## DMAS on bare Nb(110), coverage 0.81 per nm², reacted: split into SiC2H6N (on Nb) and 3 × H (on Nb), 2 Si-H and 1 C-H bonds opened
rev-vdW-DF2 results
remark: the same calculation in r2SCAN+rVV10 missed its lab check; other products may be lower
adsorption energy of the reacted state relative to the gas-phase molecule (negative if exothermic): -4.26 eV